Calculated properties

C<sub>9</sub>H<sub>20</sub>N<sub>4</sub> (Cmc2<sub>1</sub>, #36); r2SCAN+rVV10; H–N nearest-neighbor distance: 1.04 Å; C–H nearest-neighbor distance: 1.09 Å; shortest N–N distance: 1.18 Å; C–N nearest-neighbor distance: 1.52 Å
NiIrCu (Cmcm, #63); r²SCAN; Ni–Cu nearest-neighbor distance: 2.49 Å; Ni–Ir nearest-neighbor distance: 2.57 Å
Y<sub>4</sub>RuZn (F-43m, #216); r²SCAN; Y–Ru nearest-neighbor distance: 2.74 Å; shortest Zn–Zn distance: 2.84 Å; Y–Zn nearest-neighbor distance: 3.33 Å
CaYRhAg (P4mm, #99); r²SCAN; Y–Rh nearest-neighbor distance: 2.87 Å; Ca–Rh nearest-neighbor distance: 3.09 Å; Y–Ag nearest-neighbor distance: 3.13 Å
Sc<sub>3</sub>Pd<sub>2</sub>PtGa<sub>3</sub> (P-62m, #189); r²SCAN; Pt–Ga nearest-neighbor distance: 2.61 Å; Pd–Ga nearest-neighbor distance: 2.66 Å; Sc–Pd nearest-neighbor distance: 2.80 Å
Rb<sub>2</sub>Sn<sub>2</sub>SeS<sub>2</sub> (C2/m, #12); r2SCAN+rVV10; Sn–S nearest-neighbor distance: 2.62 Å; Sn–Se nearest-neighbor distance: 2.67 Å; Rb–S nearest-neighbor distance: 3.31 Å
CaSc4Pt5 (P4/mmm); r²SCAN; Sc–Pt nearest-neighbor distance: 2.74 Å; Ca–Pt nearest-neighbor distance: 3.13 Å
CsRbAuP (P2<sub>1</sub>/m, #11); r2SCAN+rVV10; Au–P nearest-neighbor distance: 2.40 Å; Rb–P nearest-neighbor distance: 3.47 Å; Cs–Rb nearest-neighbor distance: 3.60 Å
Ca<sub>4</sub>SnS<sub>5</sub> (I4, #79); r²SCAN; Sn–S nearest-neighbor distance: 2.70 Å; Ca–S nearest-neighbor distance: 2.84 Å
Mg<sub>2</sub>PdZn<sub>6</sub> (C2/m, #12); r²SCAN; shortest Zn–Zn distance: 2.52 Å; Pd–Zn nearest-neighbor distance: 2.57 Å; Mg–Pd nearest-neighbor distance: 2.93 Å
Ag6TaF12 (R-3); r²SCAN; Ta–F nearest-neighbor distance: 1.91 Å; Ag–F nearest-neighbor distance: 2.21 Å
Mg<sub>4</sub>ZnSn<sub>3</sub> (P4/mmm, #123); r²SCAN; Mg–Zn nearest-neighbor distance: 2.86 Å; Mg–Sn nearest-neighbor distance: 3.16 Å
TiCo<sub>4</sub>Zn (F-43m, #216); r²SCAN; shortest Co–Co distance: 2.34 Å; Co–Zn nearest-neighbor distance: 2.75 Å; Ti–Co nearest-neighbor distance: 2.75 Å
LaMnGaO5 (Pbam); r2SCAN+U; Mn–O nearest-neighbor distance: 1.91 Å; Ga–O nearest-neighbor distance: 1.92 Å; La–O nearest-neighbor distance: 2.42 Å
MnAu2 (Cmcm); r²SCAN; Mn–Au nearest-neighbor distance: 2.79 Å
ZrPdGa2 (Pnma); r²SCAN; Pd–Ga nearest-neighbor distance: 2.54 Å; Zr–Ga nearest-neighbor distance: 2.85 Å
Tl<sub>3</sub>Mg<sub>2</sub>PaS<sub>6</sub> (C2/m, #12); r²SCAN; Mg–S nearest-neighbor distance: 2.65 Å; Pa–S nearest-neighbor distance: 2.65 Å; Tl–S nearest-neighbor distance: 3.21 Å
Cr<sub>3</sub>Ni<sub>12</sub>Zn (P4/mmm, #123); r²SCAN; shortest Ni–Ni distance: 2.48 Å; Cr–Ni nearest-neighbor distance: 2.49 Å; Ni–Zn nearest-neighbor distance: 2.49 Å
Li2V6O13 (C2/m); r2SCAN+U; V–O nearest-neighbor distance: 1.64 Å; Li–O nearest-neighbor distance: 1.96 Å
Ca2PuBr6 (R-3); r2SCAN+rVV10; Ca–Br nearest-neighbor distance: 2.85 Å; Pu–Br nearest-neighbor distance: 3.01 Å
Sc3FeRu2 (P4/mmm); r²SCAN; Sc–Ru nearest-neighbor distance: 2.72 Å; Sc–Fe nearest-neighbor distance: 2.80 Å
Na<sub>2</sub>ThPuTe<sub>4</sub> (P2/m, #10); r2SCAN+rVV10; Th–Te nearest-neighbor distance: 3.13 Å; Pu–Te nearest-neighbor distance: 3.18 Å; Na–Te nearest-neighbor distance: 3.19 Å
austinite (calcium zinc arsenate hydroxide); r²SCAN; H–O nearest-neighbor distance: 0.98 Å; As–O nearest-neighbor distance: 1.69 Å; Zn–O nearest-neighbor distance: 1.94 Å; Ca–O nearest-neighbor distance: 2.31 Å
Rb<sub>3</sub>Tl<sub>3</sub>SnO<sub>8</sub> (R-3m, #166); r²SCAN; Sn–O nearest-neighbor distance: 2.11 Å; Tl–O nearest-neighbor distance: 2.27 Å; Rb–O nearest-neighbor distance: 2.86 Å
Ir<sub>4</sub>Zn<sub>2</sub>GaGe (P4/mmm, #123); r²SCAN; Ir–Ge nearest-neighbor distance: 2.60 Å; Ir–Zn nearest-neighbor distance: 2.60 Å; Ir–Ga nearest-neighbor distance: 2.62 Å
monoclinic double perovskite Sr<sub>2</sub>LuTaO<sub>6</sub>; r²SCAN; Ta–O nearest-neighbor distance: 1.99 Å; Lu–O nearest-neighbor distance: 2.19 Å; Sr–O nearest-neighbor distance: 2.52 Å
FePd6Ga (P4/mmm); r²SCAN; Fe–Pd nearest-neighbor distance: 2.72 Å; shortest Pd–Pd distance: 2.72 Å; Pd–Ga nearest-neighbor distance: 2.75 Å
Ta3WMo8 (Immm); r²SCAN; shortest Mo–Mo distance: 2.71 Å; W–Mo nearest-neighbor distance: 2.76 Å; Ta–Mo nearest-neighbor distance: 2.77 Å
K<sub>2</sub>Mo<sub>9</sub>S<sub>11</sub> (R-3c, #167); r²SCAN; Mo–S nearest-neighbor distance: 2.39 Å; K–S nearest-neighbor distance: 2.99 Å
FeCo2PdN (P4/mmm); r²SCAN; Co–N nearest-neighbor distance: 1.88 Å; Fe–N nearest-neighbor distance: 1.94 Å; Fe–Pd nearest-neighbor distance: 2.66 Å
Ag<sub>2</sub>Hg<sub>7</sub>P<sub>8</sub>Br<sub>6</sub> (C2/m, #12); r²SCAN; shortest P–P distance: 2.15 Å; Hg–P nearest-neighbor distance: 2.41 Å; Ag–P nearest-neighbor distance: 2.60 Å; Ag–Br nearest-neighbor distance: 2.93 Å
ScRuRhIn (Pmmm, #47); r²SCAN; Rh–In nearest-neighbor distance: 2.76 Å; Sc–Ru nearest-neighbor distance: 2.76 Å